Calculated properties

When magnesium tin oxide (MgSn2O3) [C2/m] is calculated with GGA-PBEsol, the median energy of the optical transitions is 4.523 eV.
When the (10-10) facet of cesium vanadium iodide (CsVI3) [P63/mmc] (d_slab = 13.8 Å) is calculated with r²SCAN (remark: not the ground state), the ionization energy is 3.91 eV.
When the (11-20) facet of V4ZnGeC2 [P-6m2] (d_slab = 7.3 Å) is calculated with HSE, the work function is 3.86 eV.
We ran PET-OMat-S (machine-learned potential) on Mg4Hf3ZrNi8 [I4/mmm] and found that its bulk modulus is 119 GPa.
When Sr2Ag2ZrSe4S [Cm] is calculated with r²SCAN, the volume is 24.9 Å³/atom.
When a Na-on-Pb substitution (Na_{Pb}) (next to 2 S, 1 Se and 3 Te) in Pb5SSe2Te2 [Cm] (1 out of 15) is calculated with r²SCAN, the lattice constant a is 14.72 Å, the lattice constant b is 4.393 Å and the lattice constant c is 10.89 Å.
When the (110) facet of intermetallic TiAuAl [I4mm] (d_slab = 8.3 Å) is calculated with r²SCAN, the surface energy is 1.54 J/m2.
When yttrium scandium aluminum nitride (Y3Sc2AlN6) [C2/m] is calculated with HISS, the calculated band gap is 1.76 eV.